Calculated properties

SG4 predicts that MgCd₂Ga (Cmcm) has a DOS within ~0.4 eV of EF of 0.325 states/eV per atom.
PET-OMat-S (machine-learned potential) gives AgRuRh₂Co₂ (Pm) ((2,2) superlattice) a V/N of 13.8 Å³ per atom.
BEEF-vdW predicts that Zr₃Ta₃Ir₂ (R32) has a formation energy per atom of -0.40 eV/atom.
OFR2 gives Ca₄CdSn₂ (R3̄m) a DOS within ~0.4 eV of EF of 0.235 states/eV per atom.
MACE-MPA-0 (machine-learned potential) gives NiPdB (P4/mbm) ((1,1) superlattice) a formation energy per atom of -0.15 eV/atom.
vdW-DF2 predicts that VFe2Ni2 (C2/m) (remark: not the ground state; doubtful) has a net spin moment of 0.59 μB per atom.
hybrid DFT (HSE06) gives Cs₂BiSbS₄ (P3m1) ((3,3) superlattice) a density of 5.034 g/cm3, an average nearest-neighbor distance ⟨dNN⟩ of 2.981 angstrom, a unit-cell parameter a of 4.127 angstrom, a c lattice constant of 48.62 angstrom, an average distance from Bi to its 6 nearest neighbors of 2.846 angstrom and an average distance from Sb to its 6 nearest neighbors of 2.802 angstrom.
RPA@r2SCAN predicts that Ti₂Cr (I4/mmm) has a formation energy per atom of 0.10 eV/atom.